Computed values

Task: estimate the r²SCAN result for RhCo4Ga5 (P4/mmm) (ε_[001] = +1%, uniaxial) (remark: doubtful).
Answer: volume 12.0 Å³ per atom

Q: What does GGA-PBEsol give for CdZn5Se2Te4 (P3m1)?
A: The volume is 26.9 Å³ per atom.